Relaxed structures from a DFT study of Se on P's site at the P core of the 30° Shockley partial in InP (F-43m)

They can include metastable forms and reference structures, such as a clean host or a free molecule. Learned potentials proposed many of the starting structures, and made any amorphous part.

The defect in the dipole's cell (In288P287Se, charge -1), relaxed in r2SCAN:
576
Lattice="22.3452 -20.4671 0.9988 21.172 20.4671 -0.9253 0 0 16.707" pbc="T T T"
P 13.011 9.79 -0.408
In 27.557 7.234 -0.255
P 27.526 9.792 -0.253
In 15.439 10.63 -0.276
In 29.92 10.679 -0.337
P 17.895 6.38 -0.231
P 25.151 6.38 -0.196
In 20.313 7.225 -0.193
P 20.292 9.783 -0.206
In 22.706 10.636 -0.2
P 15.47 13.192 -0.247
P 22.717 13.194 -0.157
In 17.895 14.041 -0.168
In 25.127 14.054 -0.194
In 25.223 3.824 -0.138
P 17.966 16.597 -0.07
P 25.173 16.612 -0.104
In 15.701 0.425 0.012
In 20.39 17.465 -0.046
P 13.298 -0.444 0.06
In 28 -2.981 0.231
In 13.479 -2.99 0.273
P 32.978 -3.744 0.367
In 11.127 -6.368 0.475
In 32.952 -6.324 0.482
P 11.073 -3.802 0.455
P 8.735 -7.243 0.628
In 6.411 -2.996 0.736
In 35.417 -2.93 0.853
P 6.63 -0.433 0.878
In 4.225 0.438 0.981
P 42.943 -0.445 1.122
In 40.556 0.425 1.182
P 35.618 -0.398 1.287
P 4.431 2.992 1.251
In 6.871 3.841 1.303
P 6.928 6.398 1.421
In 35.927 3.885 1.523
P 35.973 6.436 1.559
In 9.369 7.203 1.609
P 11.858 2.924 1.721
P 33.522 3.128 1.69
In 31.149 7.3 1.703
P 31.132 9.846 1.732
In 11.799 10.67 1.662
In 14.287 3.811 1.843
P 14.239 6.373 1.762
P 28.767 6.392 1.827
In 16.666 7.22 1.847
P 16.656 9.781 1.822
In 26.316 10.631 1.843
P 19.184 2.973 1.945
In 28.829 3.831 1.887
P 21.528 6.375 1.901
In 23.939 7.224 1.892
P 23.908 9.78 1.886
In 19.077 10.631 1.881
P 19.099 13.19 1.923
P 26.305 13.186 1.889
In 21.516 14.048 1.939
P 31.265 -0.455 1.975
P 26.431 2.971 1.954
In 21.597 3.819 1.962
P 21.58 16.606 2.035
In 23.995 17.48 2.005
P 16.919 -0.428 2.12
P 24.182 -0.443 2.1
In 19.324 0.421 2.096
In 26.58 0.417 2.066
In 12.218 0.431 2.187
P 19.529 -17.483 2.305
In 21.937 -16.621 2.26
P 22.009 -14.062 2.341
In 24.425 -13.21 2.348
P 19.589 -7.239 2.349
In 21.999 -6.394 2.334
P 21.933 -3.839 2.253
In 17.081 -2.98 2.272
In 24.345 -2.994 2.263
In 33.507 0.661 2.332
In 17.204 -13.193 2.399
P 24.449 -10.651 2.373
P 17.206 -10.639 2.423
In 19.614 -9.794 2.374
In 26.871 -9.811 2.417
P 26.861 -7.251 2.382
In 14.743 -6.392 2.427
P 14.682 -3.836 2.363
P 29.236 -3.842 2.352
In 31.654 -2.953 2.391
In 12.367 -9.778 2.54
In 29.283 -6.399 2.457
P 31.732 -10.687 2.559
P 12.334 -7.221 2.556
P 34.166 -7.22 2.599
In 9.938 -3.137 2.647
In 7.534 -6.433 2.741
In 36.601 -6.401 2.829
P 7.529 -3.883 2.826
P 36.659 -3.842 2.923
In 39.107 -3.012 3.025
In 7.653 0.483 3.04
P 3.023 -0.426 3.077
In 0.62 0.431 3.149
P 39.365 -0.463 3.25
Se 10.024 -0.575 3.266
In 36.976 0.369 3.359
P 8.083 2.983 3.418
P 37.099 2.953 3.573
P 10.577 6.304 3.728
In 34.773 7.281 3.655
In 10.567 3.714 3.761
In 32.381 3.991 3.805
P 32.346 6.52 3.795
In 12.995 7.204 3.832
P 13.007 9.78 3.77
In 29.926 10.655 3.84
P 17.892 6.376 3.947
In 27.558 7.236 3.918
P 27.525 9.79 3.923
In 15.432 10.631 3.901
P 15.459 13.196 3.929
P 15.539 2.961 3.961
P 30.038 2.969 3.961
In 17.956 3.82 4.019
In 25.219 3.821 4.034
P 25.153 6.378 3.978
In 20.311 7.222 3.984
P 20.289 9.779 3.97
In 22.703 10.632 3.978
P 22.712 13.19 4.021
In 17.885 14.04 4.013
In 25.121 14.049 3.992
In 30.125 0.389 4.101
P 22.818 2.968 4.057
P 17.95 16.599 4.118
P 25.165 16.608 4.083
In 20.373 17.468 4.132
P 27.737 -0.453 4.19
P 20.574 -0.437 4.176
In 15.745 0.414 4.232
In 22.97 0.415 4.172
P 23.137 -17.477 4.342
In 25.561 -16.62 4.344
In 20.714 -2.988 4.329
P 13.35 -0.439 4.348
In 18.318 -16.631 4.402
P 25.634 -14.06 4.436
In 20.8 -13.212 4.433
P 23.214 -7.246 4.43
In 18.375 -6.393 4.435
P 18.312 -3.839 4.352
P 25.569 -3.85 4.37
In 27.987 -2.996 4.414
P 18.392 -14.069 4.474
In 28.06 -13.214 4.506
P 20.818 -10.652 4.46
P 28.094 -10.649 4.519
In 15.999 -9.796 4.517
In 23.232 -9.803 4.458
P 15.972 -7.245 4.496
In 25.633 -6.406 4.459
P 32.989 -3.733 4.541
In 13.499 -2.994 4.468
P 13.594 -10.64 4.597
In 30.523 -9.801 4.628
P 30.535 -7.226 4.566
In 11.157 -6.437 4.7
In 32.954 -6.316 4.657
P 8.744 -7.265 4.811
P 11.126 -3.889 4.754
In 6.399 -2.994 4.955
In 35.454 -2.974 5.022
In 33.589 0.654 5.13
P 6.566 -0.434 5.152
In 4.177 0.439 5.211
P 42.903 -0.438 5.288
In 40.507 0.424 5.372
P 4.415 2.993 5.44
P 35.83 -0.475 5.488
In 6.856 3.832 5.513
P 6.923 6.392 5.605
In 35.951 3.893 5.674
P 35.978 6.44 5.729
In 9.363 7.2 5.79
In 11.796 10.669 5.837
P 11.837 2.869 5.914
P 33.563 3.104 5.862
P 14.229 6.346 5.939
In 31.142 7.294 5.905
P 31.132 9.834 5.919
In 14.271 3.775 6.021
In 28.817 3.83 6.029
P 28.759 6.388 6.001
In 16.654 7.208 6.023
P 16.649 9.771 5.996
In 26.315 10.624 6.022
P 19.201 2.975 6.118
P 26.421 2.968 6.126
In 21.609 3.823 6.139
P 21.532 6.377 6.076
In 23.943 7.223 6.066
P 23.907 9.778 6.062
In 19.07 10.621 6.056
P 19.092 13.18 6.096
P 26.304 13.176 6.068
In 21.507 14.041 6.116
P 31.467 -0.384 6.179
P 21.562 16.599 6.208
In 23.972 17.472 6.187
P 17.023 -0.444 6.282
P 24.155 -0.448 6.283
In 19.401 0.426 6.264
In 26.543 0.414 6.262
In 21.926 -16.62 6.436
P 21.929 -3.841 6.43
In 17.12 -2.997 6.446
In 24.341 -2.997 6.442
P 19.514 -17.482 6.481
P 22.003 -14.06 6.517
In 24.421 -13.206 6.524
P 24.449 -10.646 6.55
P 19.586 -7.239 6.527
In 21.996 -6.395 6.511
P 14.736 -3.872 6.524
P 29.26 -3.818 6.527
In 12.092 0.36 6.48
In 17.208 -13.191 6.572
P 17.206 -10.639 6.599
In 19.613 -9.794 6.55
In 26.872 -9.803 6.601
P 26.868 -7.241 6.561
In 14.774 -6.422 6.599
In 29.292 -6.381 6.634
In 31.682 -2.908 6.568
P 31.729 -10.689 6.735
In 12.391 -9.863 6.712
P 12.394 -7.328 6.723
P 34.162 -7.222 6.775
In 7.536 -6.447 6.918
In 9.94 -3.117 6.913
In 36.596 -6.406 7.017
P 7.532 -3.903 7.021
P 36.644 -3.849 7.128
In 39.082 -2.995 7.208
P 2.95 -0.434 7.263
In 0.571 0.437 7.316
In 7.665 0.433 7.313
P 39.301 -0.441 7.455
In 36.911 0.455 7.604
P 8.087 2.959 7.605
P 9.936 -0.645 7.735
P 37.094 3.011 7.763
In 34.772 7.25 7.842
In 10.567 3.721 7.943
P 10.576 6.308 7.903
P 13.005 9.781 7.945
In 32.364 3.897 7.955
P 32.355 6.448 7.964
In 12.996 7.205 8.005
In 29.916 10.646 8.019
P 15.561 2.967 8.13
P 29.998 2.996 8.129
P 17.898 6.383 8.121
In 27.555 7.221 8.099
P 20.288 9.781 8.147
P 27.52 9.776 8.101
In 15.433 10.624 8.077
P 15.463 13.186 8.106
In 30.176 0.449 8.21
P 22.824 2.969 8.237
In 17.973 3.829 8.189
In 25.227 3.821 8.215
P 25.15 6.376 8.157
In 20.316 7.226 8.159
In 22.702 10.63 8.154
P 22.704 13.186 8.198
In 17.886 14.037 8.186
In 25.113 14.041 8.168
P 27.782 -0.437 8.34
P 17.949 16.594 8.282
P 25.14 16.594 8.258
In 20.368 17.464 8.308
P 13.525 -0.494 8.426
P 20.58 -0.436 8.378
In 15.86 0.43 8.36
In 22.971 0.416 8.368
P 23.124 -17.473 8.52
In 25.548 -16.611 8.529
P 18.323 -3.844 8.543
P 25.576 -3.84 8.547
In 20.722 -2.989 8.513
In 18.325 -16.617 8.584
P 25.628 -14.053 8.614
In 20.799 -13.204 8.612
P 20.817 -10.645 8.639
In 23.232 -9.798 8.635
P 23.215 -7.24 8.607
In 18.379 -6.398 8.62
In 25.634 -6.397 8.636
In 13.554 -3.046 8.626
In 27.996 -2.982 8.584
P 18.391 -14.056 8.655
In 28.06 -13.225 8.694
P 28.092 -10.658 8.7
In 15.997 -9.809 8.7
P 15.978 -7.256 8.687
P 30.531 -7.23 8.743
P 32.976 -3.742 8.72
P 13.597 -10.671 8.798
In 30.519 -9.804 8.805
In 11.187 -6.575 8.835
In 32.951 -6.323 8.835
P 11.235 -4.065 8.845
P 8.744 -7.282 8.986
In 6.364 -2.992 9.126
In 35.417 -2.929 9.205
P 6.423 -0.441 9.337
In 4.082 0.458 9.391
P 42.904 -0.444 9.467
In 40.526 0.428 9.529
P 35.623 -0.397 9.64
P 4.408 3 9.619
In 6.873 3.799 9.703
P 6.927 6.368 9.79
In 35.927 3.883 9.882
P 35.971 6.434 9.927
P 9.994 -0.658 9.99
P 33.521 3.126 10.047
In 9.362 7.197 9.967
In 11.796 10.668 10.014
P 11.901 2.907 10.066
P 14.249 6.376 10.111
In 31.148 7.282 10.058
P 31.136 9.824 10.088
In 14.307 3.815 10.189
In 28.828 3.824 10.242
P 28.764 6.383 10.183
In 16.671 7.224 10.2
In 23.944 7.227 10.245
P 16.656 9.783 10.175
P 23.911 9.782 10.238
In 19.076 10.63 10.235
In 26.32 10.633 10.196
P 26.318 13.186 10.238
P 31.265 -0.455 10.331
P 19.2 2.978 10.295
P 26.429 2.968 10.31
In 21.608 3.825 10.314
P 21.534 6.38 10.253
P 19.09 13.188 10.276
In 21.505 14.042 10.294
In 12.273 0.383 10.45
In 26.579 0.414 10.425
P 21.551 16.598 10.389
In 23.96 17.47 10.362
P 17.007 -0.436 10.481
P 24.181 -0.442 10.466
In 19.387 0.428 10.459
In 21.922 -16.613 10.616
P 21.933 -3.837 10.616
In 17.123 -2.989 10.629
In 24.346 -2.993 10.621
P 19.515 -17.481 10.659
P 22.001 -14.056 10.695
In 24.417 -13.204 10.704
P 24.444 -10.646 10.727
In 19.612 -9.794 10.733
P 19.588 -7.239 10.713
P 26.858 -7.249 10.738
In 21.998 -6.393 10.692
P 14.743 -3.87 10.722
P 29.233 -3.84 10.706
In 31.653 -2.953 10.745
In 33.509 0.659 10.688
In 17.201 -13.194 10.758
P 17.204 -10.64 10.787
In 26.868 -9.809 10.778
In 14.771 -6.42 10.782
In 29.28 -6.398 10.812
P 31.728 -10.691 10.911
In 12.392 -9.86 10.907
P 12.392 -7.326 10.927
In 9.997 -3.113 10.852
P 34.163 -7.222 10.951
In 7.548 -6.416 11.087
In 36.597 -6.402 11.183
P 7.574 -3.87 11.165
P 36.655 -3.843 11.277
In 7.883 0.349 11.341
In 39.101 -3.011 11.381
P 2.899 -0.438 11.449
In 0.533 0.442 11.513
P 39.361 -0.463 11.611
In 36.974 0.369 11.718
P 8.157 2.897 11.767
P 37.095 2.953 11.934
In 34.775 7.28 12.031
In 10.61 3.718 12.103
P 10.59 6.308 12.071
P 13.01 9.788 12.121
In 32.381 3.99 12.163
P 32.347 6.519 12.154
In 13.004 7.213 12.179
In 29.926 10.658 12.187
P 15.555 2.977 12.308
P 30.038 2.969 12.318
P 17.901 6.383 12.299
P 25.154 6.379 12.333
In 20.318 7.226 12.337
In 27.558 7.237 12.272
P 20.293 9.783 12.323
P 27.526 9.791 12.276
In 15.435 10.636 12.254
In 22.707 10.634 12.33
P 15.459 13.2 12.283
In 25.124 14.051 12.335
P 22.817 2.97 12.414
In 17.969 3.827 12.367
In 25.219 3.822 12.39
P 22.715 13.19 12.371
In 17.884 14.042 12.368
P 25.169 16.604 12.416
P 27.737 -0.452 12.549
In 15.76 0.428 12.529
In 22.969 0.418 12.543
In 30.126 0.389 12.458
P 17.946 16.599 12.475
In 20.368 17.467 12.493
P 13.386 -0.448 12.594
P 20.572 -0.433 12.565
P 23.119 -17.47 12.697
In 25.545 -16.608 12.706
P 18.315 -3.835 12.732
P 25.568 -3.847 12.729
In 20.717 -2.986 12.696
In 18.312 -16.63 12.76
P 18.389 -14.067 12.833
P 25.627 -14.05 12.792
In 20.797 -13.209 12.792
P 20.816 -10.65 12.819
In 23.23 -9.801 12.815
P 23.212 -7.244 12.788
In 18.375 -6.389 12.802
In 25.631 -6.402 12.815
In 13.504 -3.001 12.779
In 27.987 -2.995 12.771
In 28.062 -13.225 12.867
P 28.095 -10.657 12.874
In 15.998 -9.792 12.884
P 15.973 -7.241 12.876
P 30.534 -7.228 12.919
P 32.989 -3.733 12.895
P 13.596 -10.642 12.998
In 30.522 -9.803 12.981
In 11.162 -6.44 12.987
In 32.954 -6.318 13.011
P 11.142 -3.904 12.972
P 8.751 -7.264 13.153
In 6.396 -2.964 13.274
In 35.454 -2.974 13.378
P 6.527 -0.414 13.405
In 4.161 0.442 13.497
In 33.592 0.654 13.488
P 42.886 -0.44 13.675
In 40.495 0.424 13.743
P 35.832 -0.476 13.848
P 4.428 2.991 13.777
In 6.896 3.776 13.841
P 6.937 6.353 13.949
In 35.951 3.895 14.037
P 35.981 6.443 14.1
In 9.368 7.194 14.133
P 9.806 -0.573 14.201
P 11.893 2.924 14.248
P 33.564 3.105 14.219
In 11.797 10.668 14.19
P 14.249 6.38 14.287
In 31.144 7.31 14.26
P 16.659 9.786 14.349
P 31.131 9.853 14.273
In 14.298 3.817 14.367
In 28.818 3.837 14.384
P 21.532 6.377 14.431
P 28.762 6.397 14.356
In 16.671 7.227 14.374
In 23.943 7.225 14.421
P 23.911 9.781 14.415
In 19.08 10.631 14.41
In 26.319 10.634 14.373
P 19.102 13.189 14.449
P 26.313 13.187 14.412
P 31.469 -0.384 14.534
P 19.19 2.976 14.476
P 26.422 2.972 14.482
In 21.602 3.821 14.495
In 21.518 14.047 14.467
In 23.995 17.475 14.525
P 24.154 -0.446 14.649
In 12.064 0.377 14.633
In 19.341 0.424 14.632
In 26.543 0.418 14.621
P 21.581 16.604 14.559
P 16.94 -0.427 14.652
P 19.51 -17.483 14.837
In 21.921 -16.618 14.794
P 21.929 -3.839 14.795
In 17.086 -2.979 14.805
In 24.34 -2.996 14.801
P 22.002 -14.059 14.873
In 17.209 -13.187 14.933
In 24.419 -13.205 14.882
P 24.45 -10.645 14.904
In 19.614 -9.791 14.911
P 19.586 -7.237 14.891
P 26.87 -7.239 14.913
In 21.996 -6.393 14.871
P 14.69 -3.833 14.891
P 29.262 -3.818 14.881
In 31.683 -2.909 14.922
P 17.207 -10.635 14.965
In 26.873 -9.801 14.95
In 14.75 -6.387 14.959
In 29.294 -6.382 14.987
In 9.918 -2.938 15.033
P 31.731 -10.694 15.086
In 12.371 -9.787 15.085
P 12.347 -7.234 15.096
P 34.163 -7.223 15.128
In 7.541 -6.417 15.251
P 7.558 -3.878 15.329
In 36.597 -6.406 15.372
P 36.646 -3.849 15.484
In 7.893 0.403 15.499
In 39.085 -2.997 15.568
P 3.002 -0.431 15.603
In 0.612 0.433 15.677
P 39.304 -0.445 15.827
In 36.915 0.451 15.966
P 8.123 2.942 15.959
P 37.099 3.006 16.12
In 34.764 7.283 16.198
In 10.579 3.739 16.259
In 32.366 3.908 16.309
P 10.588 6.323 16.253
P 32.355 6.461 16.318
In 13.005 7.215 16.355
P 15.538 2.975 16.489
P 30.001 3.003 16.482
In 17.957 3.823 16.548
In 30.179 0.455 16.562
P 22.818 2.97 16.593
P 20.547 -0.435 16.734
P 27.787 -0.435 16.692
In 22.947 0.416 16.723
P 23.138 -17.474 16.867
In 18.329 -16.62 16.942
In 25.564 -16.618 16.866
P 18.297 -3.833 16.899
P 25.581 -3.84 16.901
In 20.702 -2.987 16.869
P 18.396 -14.06 17.01
P 25.635 -14.059 16.964
In 20.803 -13.206 16.969
In 28.067 -13.225 17.021
P 28.096 -10.658 17.044
P 20.823 -10.648 16.993
In 23.236 -9.799 16.99
P 15.958 -7.234 17.043
P 23.22 -7.242 16.961
In 18.365 -6.388 16.975
In 25.638 -6.397 16.988
In 15.99 -9.788 17.055
P 30.533 -7.232 17.096
P 13.583 -10.629 17.156
In 30.523 -9.807 17.155
